Within HSE06 at r²SCAN's lattice, a defect pair of phosphorus at the nitrogen position and a beryllium interstitial defect in alpha-gallium(III) nitride (Cs-symmetric defect, net charge +2) is found to have a ⟨d(Be–N)⟩ over 3 N neighbors of the defect Be of 1.700 Å.